{"formula": "(111) BaGaAlTe4 surface", "sg": "P4/nbm", "xc": "r²SCAN", "remark": "on (111), next to Ga and Te", "r2SCAN E_act for surface dissociation of H2 (gas-phase initial state) [eV]": 1.24, "ΔE‡_diss(H2*, r²SCAN) [eV]": 1.32, "DFT-r2SCAN transition-state energy for bond cleavage in H2 [eV]": 1.24, "r2SCAN dissociative adsorption energy of H2 (adjacent fragments) [eV]": 0.79}
{"formula": "Ca8SnN2", "sg": "Immm", "xc": "optB86b-vdW", "mass density [g/cm^3]": 2.58, "E_compound − E_competing phases [meV atom⁻¹]": 41, "Fermi-level density of states [per eV per atom]": 0.36}
{"formula": "Sc2Te3", "sg": "Fddd", "case": "Mg_i", "xc": "a hydrogen-like model (on r2SCAN+rVV10's band mass)", "remark": "a hydrogen-like estimate", "donor depth below E_c [eV]": 0.01, "depth ΔE of the deepest defect level from the closer of E_c and E_v [eV]": 0.04}
{"formula": "(11-20) Fe6Al2B surface", "sg": "P-62m", "xc": "r²SCAN", "surface energy per unit area [J m-2]": 2.2}
{"formula": "ThZn12", "sg": "I4/mmm", "xc": "r²SCAN", "V/N [Å³/atom]": 16}
{"formula": "(111) Ag2SiP2 surface", "sg": "I-42d", "xc": "r²SCAN", "remark": "perhaps lowered by a distortion", "surface energy per unit area [J m-2]": 0.4}
{"formula": "CaAl4", "sg": "I4/mmm", "xc": "PBEsol", "bulk modulus B_0 [GPa]": 59}
{"formula": "CoAlSi", "sg": "P2_1/m", "xc": "r²SCAN", "bulk modulus B_0 [GPa]": 153}
{"formula": "SrTi(PO4)2", "sg": "C2/c", "xc": "r2SCAN+rVV10", "formation energy [eV atom⁻¹]": -3.0}
{"formula": "TiNbSbO6", "sg": "P-1", "xc": "HSE06", "theoretical smallest valence-to-conduction band separation at the same k-point [eV]": 3.46}
{"formula": "YFe5B2", "sg": "P4/mmm", "xc": "r²SCAN", "formation energy [eV atom⁻¹]": 0.1}
{"formula": "L12 Pt3In", "sg": "Pm-3m", "xc": "r²SCAN", "shear modulus G [GPa]": 67, "elastic modulus (E) [GPa]": 183}
{"formula": "Mg2Cd2TeSe3", "sg": "C2", "xc": "r2SCAN+rVV10", "bulk modulus B_0 [GPa]": 49}
{"formula": "SrMg3SnN4", "sg": "Cm", "xc": "HSE06", "theoretical energy band gap [eV]": 2.1}
{"formula": "Lu5Te7", "sg": "C2/m", "case": "(001) surface, another cut", "xc": "r²SCAN", "surface energy per unit area [J m-2]": 0.4}
{"formula": "Ni2Pt7", "sg": "P-31m", "xc": "r²SCAN", "shear modulus G [GPa]": 87, "elastic modulus (E) [GPa]": 234}